Computed values

[r2SCAN] ScCo6Al5 [Cmmm], (0 1 0) facet, Co2Al2 termination above Co2Al2 and, on the other side, ScCo2Al termination above Co2Al2: mean surface energy γ = 2.18 J/m², mean surface stress (f_xx + f_yy)/2 (tension positive) = 2.7 N/m
[r2SCAN] V3S [P42/nbc], (100) surface, ending in V over V2S and, on the other side, ending in 2 V over V2S2: mean surface energy γ = 2.34 J/m², mean surface stress (f_xx + f_yy)/2 (tension positive) = 1.3 N/m
[r2SCAN] Na4Si23 [Pm-3n], (1 0 0) facet, Na3Si6 termination above 2 Si and, on the other side, 2 Si termination above 4 Si: mean surface energy γ = 0.85 J/m², mean surface stress (f_xx + f_yy)/2 (tension positive) = -0.2 N/m
[r2SCAN] Ba2ScGaO5 [Imma], (121) surface, ending in O over 2 Ba and, on the other side, ending in Sc2O3 over O: mean surface energy γ = 1.11 J/m², occupied surface-state energy referenced to the valence band top = 0.22 eV, surface LUMO depth below the bulk conduction band minimum = 0.38 eV, mean surface stress (f_xx + f_yy)/2 (tension positive) = 0.6 N/m
[r2SCAN] ScPd [Pm-3m], (1 1 1) facet, Sc termination above Pd and, on the other side, Pd termination above Sc: mean surface energy γ = 1.48 J/m², mean surface stress (f_xx + f_yy)/2 (tension positive) = 1.6 N/m
[r2SCAN] Ti6Sn2O [P-3m1], (0001) surface, ending in O over Sn and, on the other side, ending in Sn over 3 Ti: mean surface energy γ = 1.45 J/m², mean surface stress (f_xx + f_yy)/2 (tension positive) = 0.8 N/m
[r2SCAN] MnIr3Al4 [Pmmm], (0 1 1) facet, half a layer of MnAl termination above IrAl: mean surface energy γ = 2.13 J/m², mean surface stress (f_xx + f_yy)/2 (tension positive) = 1.3 N/m
[r2SCAN] Sr2RhSbO6 [P21/c], (0 0 1) facet, Sr2O2 termination above 2 O and, on the other side, 2 O termination above RhSb: mean surface energy γ = 1.37 J/m², surface LUMO depth below the bulk conduction band minimum = 0.58 eV, mean surface stress (f_xx + f_yy)/2 (tension positive) = 2.3 N/m
[r2SCAN] Fe3SnGe [R-3m], (0001) facet, Fe3Ge termination above Fe3Ge and, on the other side, 2 Sn termination above Fe3Ge: mean surface energy γ = 0.97 J/m², mean surface stress (f_xx + f_yy)/2 (tension positive) = 2.3 N/m
[r2SCAN] LaCu2In [Fm-3m], (100) surface, ending in 2 Cu over LaIn and, on the other side, ending in LaIn over 2 Cu: mean surface energy γ = 0.98 J/m², mean surface stress (f_xx + f_yy)/2 (tension positive) = 1.7 N/m
[r2SCAN] RuAl6 [Cmcm], (0 0 1) facet, 2 Al termination above Al and, on the other side, Al termination above RuAl2: mean surface energy γ = 1.31 J/m², mean surface stress (f_xx + f_yy)/2 (tension positive) = 2.2 N/m
[r2SCAN] SiC [P63mc], (10-12) facet, C termination above Si (out of SiC), C, C, half a layer of Si, Si (out of SiC), SiC (out of SiC2), C, C, 2 Si, Si (out of SiC), 2 C, C, Si, 2 Si (out of Si2C) and SiC and, on the other side, C (out of Si2C) termination above Si, C (out of SiC), Si, C (out of SiC2), C (out of SiC), half a layer of Si, Si, SiC, Si, 2 C, C (out of SiC), Si2C, Si, Si, C, 2 C, SiC, 2 Si, Si and C: mean surface energy γ = 3.96 J/m², mean surface stress (f_xx + f_yy)/2 (tension positive) = 0.4 N/m; vs measured: SiC (phase not stated): mean surface energy = 2.8 J/m² (ceramic)